Computed values

Within r2SCAN meta-GGA, an O atom (bonded to 3 In and 1 Zn; 2.91 Å from the defect) at interstitial H (charge -1; as a hydroxyl; nearest metals In at 2.5 Å, In at 2.5 Å, In at 2.6 Å, Zn at 2.9 Å and Ga at 3.1 Å) in amorphous InGaZnO$_4$ (a-InGaZnO$_4$) (remark: not checked against measurements; a learned potential made the glass; metals trap two of the electrons, and in HSE06 such forms are almost never as stable as charge +1; includes a lasting rearrangement of the glass; without the cell's charged background, about 0.2 eV higher per unit of positive charge; with the core hole its sign may differ) is found to have an initial-state O 1s core-level shift (CLS) from the mean O binding energy in the defect-free film of 0.13 eV and a change in the atom's initial-state O 1s binding energy on introducing the defect of 0.05 eV.